Simulation summary

We ran LAK on Sb incorporated on the Se sublattice (next to 3 Cr) in chromium platinum selenide (CrPtSe4) in P-3m1, #164 (site fraction 1/16) (remark: doubtful: it includes the strain energy of another functional's geometry) and found that its substitution energy is 1.1 eV.
When Ga incorporated on the Pt sublattice in intermetallic W6RhPt in P4/mmm, #123 (site fraction 1/4) is calculated with DFT-PBEsol, the substitution energy is 0.5 eV.
We ran PBE+D3(BJ) on Cl incorporated on the Se sublattice in 2H-WSSe (site fraction 1/8) and found that its substitution energy is 1.0 eV.
When F incorporated on the O sublattice in stishovite (silica) in P4_2/mnm, #136 (site fraction 1/16) is calculated with DFT-PBE (remark: doubtful: it includes the strain energy of another functional's geometry), the substitution energy is 4.1 eV.
We ran DFT (LDA) on As substituting for Te (site 1 of 2) in Zr2SSeTe2 in P3m1 (1 in 8) (remark: doubtful: it includes the strain energy of another functional's geometry) and found that its substitution energy is 0.9 eV.
We ran MACE-MPA-0 (machine-learned potential) on B incorporated on the Ge sublattice in GeSiO4 in P-42_1m, #113 (site fraction 1/4) and found that its substitution energy is 1.4 eV.
We ran DFT-PBE on Na substituting for Cu in Cu2AlGaO4 in P-3m1 (1 in 8) and found that its substitution energy is -1.0 eV.
When W incorporated on the Mo sublattice (site 2 of 2) in niobium molybdenum selenide (NbMo3Se8) in Imm2, #44 (site fraction 1/6) is calculated with r2SCAN+rVV10 (remark: doubtful: it includes the strain energy of another functional's geometry), the substitution energy is 0.4 eV.
When N incorporated on the S sublattice (next to 3 Nb) in niobium molybdenum sulfide (NbMoS4) in P-6m2, #187 (site fraction 1/16) is calculated with PET-OMat-S (machine-learned potential) (remark: doubtful: it includes the strain energy of another functional's geometry), the substitution energy is 1.1 eV.
When Mn substituting for Hf in HfTiSi2 in P21/m (1 in 8) is calculated with DFT-PBE, the substitution energy is 1.9 eV.
We ran DFT-PBE on Cd incorporated on the Al sublattice (site 1 of 4) in Al7PAs6 in Cm, #8 (site fraction 1/14) and found that its substitution energy is 1.6 eV.
When Al incorporated on the Si sublattice in TiGeSi in Fdd2, #43 (site fraction 1/12) is calculated with DFT (r2SCAN) (remark: doubtful: it includes the strain energy of another functional's geometry), the substitution energy is 0.1 eV.
We ran r2SCAN+rVV10 on Ni substituting for Li (site 2 of 3) in Li6O2ClBr in P4/mmm (1 in 18) (remark: doubtful: it includes the strain energy of another functional's geometry) and found that its substitution energy is 3.1 eV.
When Ga incorporated on the Mg sublattice in magnesium zinc oxide (Mg3ZnO4) in Pm-3m, #221 (site fraction 1/12) is calculated with PET-OMat-S+D3(BJ) (machine-learned potential), the substitution energy is 4.4 eV.
When P incorporated on the S sublattice (site 2 of 4) in titanium molybdenum sulfide (TiMoS4) in R3m, #160 (site fraction 1/16) is calculated with rev-vdW-DF2, the substitution energy is 2.2 eV.
When S incorporated on the N sublattice (next to 2 Hf and 4 Ti) in Hf3TiC2N2 in P4mm, #99 (site fraction 1/8) is calculated with DFT (r2SCAN), the substitution energy is 1.2 eV.
When Al substituting for Si (6-fold site) in SnGe3Si2N8 in R3m (1 in 4) is calculated with DFT-PBE (remark: doubtful: it includes the strain energy of another functional's geometry), the substitution energy is 0.8 eV.
We ran DFT (r2SCAN) on vanadium incorporated on the Ti sublattice (next to 4 C and 2 N) in Ti2CN in P4/mmm, #123 (site fraction 1/16) (remark: doubtful: it includes the strain energy of another functional's geometry) and found that its substitution energy is 1.2 eV.
When Ge incorporated on the Bi sublattice in lanthanum bismuth oxide (LaBiO3) in R3c, #161 (site fraction 1/6) is calculated with PET-OMat-S (machine-learned potential), the substitution energy is 0.9 eV.
We ran PBE+D3(BJ) on Br substituting for Se in PtSeTe in P3m1 (1 in 9) and found that its substitution energy is 0.3 eV.
We ran DFT (LDA) on S incorporated on the O sublattice (site 4 of 4) in magnesium zinc oxide (MgZn2O3) in Pmm2, #25 (site fraction 1/24) (remark: doubtful: it includes the strain energy of another functional's geometry) and found that its substitution energy is 3.0 eV.
We ran DFT (LDA) on I incorporated on the S sublattice (site 4 of 4) in MoSSe in Cm, #8 (site fraction 1/8) (remark: doubtful: it includes the strain energy of another functional's geometry) and found that its substitution energy is 1.8 eV.
We ran optB88-vdW on Sn incorporated on the Al sublattice in scandium aluminum indium nitride (Sc2AlInN4) in P2/m, #10 (site fraction 1/4) (remark: doubtful: it includes the strain energy of another functional's geometry) and found that its substitution energy is 4.3 eV.
We ran DFT (r2SCAN) on Bi substituting for Si in SrSi2 in P4332 (1 in 16) (remark: doubtful: it includes the strain energy of another functional's geometry) and found that its substitution energy is 0.9 eV.